DFT results

PET-OMat-S (machine-learned potential) predicts that LaAlRu (space group Imma) (remark: doubtful: the cell and its end members may not have kept one structure) has a formation energy referenced to the Fd-3m phases of LaRu2 and LaAl2 of -129.6 meV/atom.